First-principles data

According to PBEsol ΔSCF on r2SCAN+rVV10 geometries, a surface Hf atom (bonded to 3 O and 3 F, and to F of the adsorbate; 2.7 Å below the adsorbate-free surface's top heavy atom) beside intact adsorbed XeF2 on amorphous HfO2 surface at a coverage of 6.7 F atoms per nm² (coverage 0.84 per nm²) (remark: its lab check passed, but had no case like this; one small patch, and a learned potential made the glass; the surface is metastable, as it has a lower form; its calibration, in a metal, may not carry over; at best metastable, as a reacted form is lower; less sure for a transition metal in a compound) has a binding energy Eb of the hafnium 4f7/2 level with respect to the vacuum level of the surface without adsorbates (calibrated to one measured line) of 22.34 eV.